Simulation summary

beta-ditantalum nitride, -2.4% axial strain in the [1-100] direction by PET-MAD-S 1.6 (machine-learned potential) → E_strained − E_unstrained 6.052 meV atom⁻¹, uniaxial tensile stress (negative in compression) -6.076 GPa
YSc2Se in R3m by DFT (r2SCAN) → formation energy per atom -0.86 eV per atom
Mn2Cr3GaS8 in R-3m by DFT (LDA) (remark: not the ground state; doubtful: it includes the strain energy of another functional's geometry) → formation energy per atom -0.31 eV per atom
CdMg3O4 in Cmmm by N12-SX (remark: doubtful) → harmonic mean of the directional hole effective masses 0.987 m0
In3ScSr2O8 in R-3m by rev-vdW-DF2 → calculated lowest direct bandgap 2.094 eV
carbon oxysulfide (COS) in R3m by GW (G0W0 from r2SCAN) → calculated lowest direct bandgap 9.090 eV
AuCu5Co4Hf6 in Amm2, uniaxially strained by -2.4% along [001], zero transverse strain by AM05 → density of states within about 0.4 eV of the Fermi energy 0.720 states/eV per atom
CoPdNi4 in C2/m, -3% uniaxial strain along [100] by DFT (r2SCAN) → mean atomic volume 11.4 Å^3/atom